First-principles data

compound  case  functional  remark  net μ_spin per cell [μB]
L12 Ni3Fe  substitutional Hf impurity at the Ni site, 1 out of 24  HSE06 hybrid DFT  doubtful  43.1